Calculated properties

Q: What does ωB97X-D3(BJ) give for gaseous SbH2(OtBu)⁺ (doublet, cation of: (tert-butoxo)dihydridoantimony) (remark: the ion is at best metastable)?
A: The zero-point vibrational energy is 3.810 eV.

Q: What does a mean-field microkinetic model on rev-vdW-DF2 (worse than guessing on published processes) give for thermal Ir ALD on Ir(211) with [Ir(hfac)(CO)2] as precursor and H2O as co-reactant (doses: 10 Pa for 2 s then 100 Pa for 10 s, with 5 s purges, hfac: hexafluoroacetylacetonate) (remark: this model missed its lab check; every site acts as a step edge in the model; the precursor already loosens a ligand as it lands; the model has no sink for the precursor's carbon, so any that stays limits growth; the precursor may go on decomposing, so the real window may end far lower; the film may be impure)?
A: The ALD window lower temperature limit, 50–400 °C scan is 225 °C.

Q: What does r2SCAN on HSE06 geometries give for aluminum at the silicon position adjacent to nitrogen at the oxygen position in zircon-type ZrSiO4 (charge +3, spin 1/2, about C1 symmetry, nucleus: Zr with 8 O at 2.02 to 2.44 Å, 3.31 Å from the atom with the most spin) (remark: the isotropic part lacks core polarization; in a test radical the isotropic part was over 25% off the all-electron value)?
A: The ⁹¹Zr anisotropic hyperfine coupling constant b (A∥ = a + 2b) is -3.36 MHz.

Q: What does rev-vdW-DF2 on r2SCAN+rVV10 geometries give for the reaction B-N + HBr → B-Br + H-N of one molecule with one B-N bond in amorphous sp²-BN (lowest identified by screening such bonds) (remark: the same calculation in r2SCAN+rVV10 missed its lab check on reaction energies; the glass is a bond-switching model)?
A: The reaction energy ΔE referenced to the isolated molecule and the bare glass, negative if favorable is -2.00 eV.

Task: estimate the CCSD(T)//ωB97X-D3(BJ) result for the gas-phase ligand exchange WH2Cl3 + AlH3 → WH3Cl2 + AlH2Cl (remark: not checked against measurements; a structure keeps a stray imaginary mode; strong spin-orbit coupling is left out).
Answer: ΔH of reaction at 298 K -59.1 kJ/mol

Task: estimate the rev-vdW-DF2 result for an interstitial H atom beneath the Ru(10-11) surface (energetically most favourable site up to 2.15 Å into the slab, at 1.5 H atoms per square nanometre).
Answer: vertical offset of H above the highest atoms of the clean substrate -2.10 angstrom, distance between H and the closest Ru atom 1.88 angstrom and atoms-in-molecules (AIM) charge of hydrogen -0.15 e

Task: estimate the r2SCAN on HSE06 geometries result for nitrogen at the oxygen position adjacent to an aluminum-site vacancy in θ-Al2O3 (C2/m, monoclinic) (charge -2, spin 1, on the Al site with 4 O at a mean 1.77 Å and the O site with 3 Al at a mean 1.83 Å, about Cs symmetry, nucleus: Al with 5 O at 1.84 to 2.09 Å and 1 N at 1.93 Å, 1.93 Å from the atom with the most spin, mean of 2 alike) (remark: the isotropic part lacks core polarization).
Answer: ²⁷Al Fermi contact coupling A_iso -13.4 MHz and b(²⁷Al) = (A_∥ − A_iso)/2 2.38 MHz

Q: What does harmonic transition-state theory on RPBE//rev-vdW-DF2 give for the reaction H2O2* → 2 OH* on Rh(111) precovered with 2.5 Me-amd per nm² (1.57 nm² cell, Me-amd: N,N'-dimethylacetamidinate) (remark: any barrier to entering the layer is left out)?
A: The log10 of the reactive sticking probability at 300 °C, assuming no blocking by the layer is -3.7.

Task: estimate the optB88-vdW on rev-vdW-DF2 geometries result for an ordered monolayer of the alkyne C20H38 (R-C≡CH → RCC* + ½ H2, R = octadecyl) on bare NiAl(110) (3.46 molecules per nm², 2 per cell) (remark: this kind of calculation missed its lab check; such changes were mostly too negative; noisy by about 0.05 eV).
Answer: work function change upon coating -1.51 eV

Q: What does r2SCAN with HSE06 band edges give for cerium at the scandium position in ScAl7N8 (Cm, monoclinic) (ordered phase of the alloy) (remark: a charge may not be stable; a further charge may be stable; not checked against measurements)?
A: The lowest stable charge state is -1 e.

Q: What does r2SCAN with semicore states give for a Ga atom (bonded to 5 O at 1.86 to 2.13 Å) (the higher in coupling of 2 such) in amorphous Ga-Zn oxide (Ga:Zn = 5:1) (defect-free, quenched sample 8) (remark: such values missed their lab check; a learned potential made the glass)?
A: The ⁷¹Ga quadrupolar coupling constant C_Q is -15.3 MHz.

Q: What does r2SCAN+rVV10 give for a shorted Al0.86Sc0.14N thin-film capacitor (wurtzite structure, (0001) orientation) with WN(0001) electrodes terminated by tungsten (8 cation monolayers, ordered supercell with zigzag chains of the less abundant cation, NiAs-type WN strained to match the film in-plane, atomically abrupt single-domain model, layers indexed from the P-tail interface) (remark: not checked against measurements)?
A: The polar cation–anion off-centring along the film normal in cation layer 7 is 0.58 angstrom and the polar cation–anion off-centring along the film normal in cation layer 8 is 0.62 angstrom.

Q: What does r2SCAN meta-GGA give for a •N≡Ga3 dangling bond with an added H, near the interface of HfO2 on GaN(0001) (d = 1.3 Å into GaN, interface 2: N-polar GaN(000-1)/HfO2) (remark: one site in one model; this method missed its lab check)?
A: The relaxed N-H bond length, charge 0 is 1.025 angstrom, the harmonic N-H stretching-mode wavenumber (q = 0) is 3300 1/cm, the anharmonic N-H stretch vibration wavenumber, q = 0 is 3097 1/cm, the harmonic N–deuterium stretch wavenumber, q = 0 is 2411 1/cm and the anharmonic ν(N-D), q = 0 is 2303 1/cm.

Q: What does TASK give for interstitial H near the interface of Si4O5N2 on Si(001) (0.0 Å into the amorphous Si4O5N2 from interface 1, bonded to 1 Si at charge +1, bonded to 1 Si at charge -1) (remark: one site in one model; includes a wider rearrangement of the stack; its rebonding leaves an atom further out short of a bond; the same calculation in HSE06 missed its lab check)?
A: The ε(+1/0) − E_VBM, Si is 0.01 eV.

Task: estimate the r2SCAN+rVV10 result for the reaction O-InEt2* + H2O → O-InEt(OH)* + C2H6 (co-reactant's ligand exchange; following O-H* + InEt3 → O-InEt2* + C2H6; the grafted In is bonded to two O of the surface) on amorphous InGaZnO4 with 6.9 OH per nm² (1.16 nm² cell) (remark: one patch of a glass that a learned potential made; other bonds change too).
Answer: ZPE correction to the activation energy relative to the adsorbed state -0.13 eV, zero-point energy of the transition state relative to that of the isolated reactants -0.03 eV and reaction zero-point energy change ΔZPE (infinitely separated reactants to infinitely separated products) 0.06 eV

Task: estimate the HSE06 ΔSCF on r2SCAN geometries result for F on O's site next to Si on Y's site in cubic Y2O3 (Ia-3) (charge +2, on the Y site with 6 O at 2.25 to 2.33 Å, atom: F with 3 Y at 2.25 to 2.30 Å and 3 O at 2.75 to 2.81 Å, part of the defect) (remark: such values missed their lab check, which had only other elements).
Answer: F 1s core-level binding energy shift relative to substitutional F on the O site in charge state +1 -0.26 eV

Q: What does r2SCAN on HSE06 geometries give for Ga on Si's site next to Ge on Si's site in α-quartz SiO2 (P3221) (charge 0, spin 1/2, about C1 symmetry) (remark: HSE06, which gave the structure, may spread the hole too far)?
A: The N↑ − N↓ summed over all Ga atoms is -0.01 electrons, the N↑ − N↓ summed over all Ge atoms is -0.01 electrons, the N↑ − N↓ summed over all O atoms is 1.02 electrons and the N↑ − N↓ summed over all Si atoms is 0.00 electrons.

Q: What does PBE0-D3(BJ)//ωB97X-D3(BJ) give for the protolysis reaction ZrCl4(g) + (CH3)3CNH2(g) → Zr((CH3)3CNH)Cl3(g) + HCl(g) (remark: the same calculation in ωB97M-V missed its lab check on activation energies; the saddle lies below the separated products)?
A: The enthalpy of activation at 298 K (singlet pathway, from separated reactants) is 52.2 kJ/mol.

Task: estimate the r2SCAN+rVV10 result for the tetragonal (P42/nmc) phase of HfO2 doped with La on 12.5% of cation sites, with 3.12% of the O sites vacant for charge compensation (epitaxial constraint: polar phase (001), biaxial strain +2%, orientation of lowest energy for this phase, 1 SQS, Hf28La4O62) (remark: this method missed its lab check; the polar phase is strongly distorted; the tetragonal cell is distorted, and is tetragonal only on average).
Answer: film energy relative to the polar orthorhombic phase (Pca2_1) film -11.9 meV per formula unit

Task: estimate the r2SCAN meta-GGA result for a Si dangling bond (backed by two Si and one Ge) with added F near the interface of nitrided SiO2 on Si0.75Ge0.25(110) strained to Si (1.0 Å into the Si0.75Ge0.25 from interface 2) (remark: one site in one model; the site was built around H, so may be tight; a lower structure may be missing; not checked against measurements).
Answer: F binding energy (positive if bound) relative to interstitial F 9.4 Å into Si0.75Ge0.25, Fermi level at the Si0.75Ge0.25 VBM 2.87 eV, ΔE_b (positive if bound) with respect to F_i 9.4 Å deep in the Si0.75Ge0.25, E_F at midgap(Si0.75Ge0.25) 3.14 eV and F trapping energy relative to the F interstitial 9.4 Å into Si0.75Ge0.25 (positive = bound), E_F = E_C of Si0.75Ge0.25 2.76 eV

Q: What does r2SCAN+rVV10 give for the anatase polymorph of TiO2 with 1 Ga and 1 V incorporated substitutionally at Ti sites for every 16 formula units (energetically preferred among sampled configurations, mechanically free, P1 structure) (remark: not checked against measurements)?
A: The maximum O displacement from the ideal position is 0.15 angstrom.

Task: estimate the r2SCAN meta-GGA result for a vacancy of Te in zinc-blende CdTe (F-43m) (charge 0, atom: Cd with 3 Te at 2.76 to 2.77 Å, 3.4 Å from the defect) (remark: the vacancy's electrons may be shared out unevenly).
Answer: Cd Bader charge q (ground state) 0.57 e and defect-induced change in the Bader charge on cadmium -0.03 e

Q: What does r2SCAN+rVV10 give for hydroxylated tetragonal SrTiO3(001) (SrO termination, reconstructed) with Sr-Sr bridging OH and lattice OH, after adsorbing 0.8 HF per nm² (surface unit cell of 1.21 nm²) (remark: a rebuilt layer, which a real surface needn't reach; from a provisional projection)?
A: The mean ICOHP in the starting surface of the strontium–oxygen back bonds that remain intact, surface Sr subsequently bonded to 1 added F is -0.75 eV and the post-modification mean ICOHP of surviving back bonds to O at surface Sr bonded to 1 added F is -0.69 eV.

Q: What does r2SCAN+rVV10 give for a free-standing (211) slab of antipolar orthorhombic (Pbca) Hf0.5Zr0.5O2 with 5 cation layers (indexing cell: 10.0 × 5.2 × 5.1 Å, cation order: alternating Hf/Zr planes, HF coverage: 3 per 90 Å² cell on each face) (remark: not checked against measurements; sensitive to the arrangement of H)?
A: The mean length of the bonds from μ_2-OH to cations on the higher-vacuum-level face is 2.15 angstrom and the mean net charge per OH from Bader analysis (bound to 2 cations, higher-vacuum-level face) is -0.67 e.